Q: What does TASK give for V_O with 2 added H near the a-HfO$_{2}$/a-InGa$_{3}$Zn$_{2}$O$_{8}$ interface (0.7 Å into the amorphous InGa3Zn2O8 from interface 1) (remark: one site in one model; a metastable level in HSE06; the glass itself may hold the carrier; the passivant doesn't stay bonded at the defect; the same calculation in HSE06 missed its lab check)?
A: The E(+3/+2) − E$_{V}$, with E$_{V}$ of amorphous InGa$_{3}$Zn$_{2}$O$_{8}$ is 0.66 eV.